Simulation summary

Cs2RbAs2Cl9 (space group P-3m1) | r²SCAN+rVV10 | ρ: 3.36 g/cm3 | E_compound − E_competing phases: 3 meV per atom | cohesive energy (E_coh): 3.04 eV per atom